{"compound": "monoclinic PbAs", "space_group": "C2/m", "system": "-4.5% uniaxial strain along [001]", "method": "r2SCAN+rVV10", "unit-cell parameter a [Å]": 16.69, "lattice parameter b [Å]": 4.355, "cell parameter along the c axis [Å]": 9.768, "density [g/cm3]": 7.980, "average nearest-neighbor distance ⟨dNN⟩ [Å]": 2.605, "min. As–1NN distance [Å]": 2.417}
{"compound": "wurtzite cadmium selenide", "system": "-1.2% uniaxial strain along [1-100]", "method": "MACE-MPA-0+D3(BJ) (machine-learned potential)", "E_strain [meV atom⁻¹]": 0.410, "tension-positive uniaxial stress [GPa]": -0.374}
{"compound": "orthorhombic In6PtNi3La", "space_group": "Amm2", "method": "r2SCAN", "formation energy [eV/atom]": -0.40}
{"compound": "tetragonal ScO2 (scandium dioxide)", "space_group": "I41/amd", "method": "HSE06", "V/N [Å³ per atom]": 13.9}
{"compound": "BeCdHgS3", "space_group": "Cm", "method": "PBEsol", "bulk modulus B0 [GPa]": 69}
{"compound": "rhombohedral Mn2Se3", "space_group": "R-3c", "method": "HSE06", "calculated bandgap energy [eV]": 0.00}
{"compound": "cubic Ti3Si", "space_group": "Fm-3m", "method": "revTPSS", "D(E) averaged from about 0.2 eV below to about 0.2 eV above EF [states/eV per atom]": 0.853, "mean Fermi velocity ⟨vF⟩ [10⁵ m/s]": 2.331, "degree of spin polarisation around EF [%]": -34.23, "largest local spin magnetic moment μ_spin [μB]": 0.890}
{"compound": "monoclinic BaP2O6 (barium metaphosphate)", "space_group": "C2/c", "system": "on the lattice of BaAs2O6", "method": "PBEsol", "calculated bandgap energy [eV]": 4.35}